DFT results

Calculations on ordered Cd0.25Zn0.75O [P3m1] (-1.5% biaxial strain in the (0001) plane) with DFT (PBEsol) yield an energy relative to the unstrained cell of 3.644 meV/atom and a mean in-plane stress, positive in tension of -2.672 GPa.

With LAK, we obtain for WMoS3Se [P3m1] (+2.4% biaxial strain in the (0001) plane, other dimensions held) a hole mass (harmonic mean over directions) of 0.655 m_e.

With AM05, we obtain for an isolated sheet of ordered Cd0.75Zn0.25Br2 an electron effective mass of 0.39 electron masses.

Calculations on PtCo3Si4 [Amm2] (+1.5% biaxial strain in the (010) plane) with DFT (PBE) yield a magnetic moment of 0.20 μB per atom.

With MACE-MPA-0+D3(BJ) (machine-learned potential), we obtain for Ga2Al2PSb3 [Pm] an elastic Debye temperature of 280.1 K.

With PET-MAD-S 1.6 (machine-learned potential), we obtain for BiNa6Sb [P-6m2] (remark: without LO-TO splitting) a highest zone-center phonon of 199 cm⁻¹.

With r2SCAN+D3(BJ), we obtain for fluorite-type AuGa2 (remark: without LO-TO splitting) a highest zone-center phonon of 158 cm⁻¹.

With DFT (PBE), we obtain for ordered Ni2In1.5Al1.5 [P2/m] (+1.2% uniaxial strain along [100]) (remark: doubtful) an energy relative to the unstrained cell of 1.076 meV/atom.

Calculations on Pb2LaTaO6 [C2/m] with DFT (PBEsol) yield a density of 9.036 g/cm³, a mean distance to the nearest neighbour of 2.128 Å, a lattice constant a of 10.04 Å, a lattice constant b of 5.892 Å, a β of the conventional cell of 123.5 ° and a mean distance from the Pb site to its 5 nearest neighbours of 2.562 Å.

With PET-OMat-S (machine-learned potential), we obtain for HfW2TiO8 [Pm] (-3% uniaxial strain along [010]) (remark: doubtful: it relaxed to a cell whose proportions differ from the given one's by over 8%) a volume of 11.9 Å³ per atom.

Calculations on ZrHfO4 [P2/c] with DFT (PBE) yield a density of 6.391 g/cm³, a mean distance to the nearest neighbour of 2.076 Å, a lattice constant a of 5.692 Å, a lattice constant b of 5.693 Å, a lattice constant c of 6.060 Å and a β of the conventional cell of 118.0 °.

Calculations on PtSTe [P-6m2] with rev-vdW-DF2 yield a formation energy of 0.00 eV per atom.

With PET-OMAD-S (machine-learned potential), we obtain for GaSeTeTl [Fmmm] (+1.6% uniaxial strain along [100], other dimensions held) an energy relative to the unstrained cell of 1.589 meV/atom and a uniaxial stress, positive in tension of 1.145 GPa.

With PBE+D4, we obtain for ordered In0.5Ga0.5O [P6_3/mmc] a volume of 13.0 Å³ per atom.

Calculations on GaInO6Zn3 [R3m] with DFT (PBEsol) yield a formation energy of -1.65 eV per atom.

Calculations on Co2PdSi6 [P-3m1] with DFT (r2SCAN) yield a density of states within about 0.2 eV of the Fermi level of 0.236 states/eV per atom.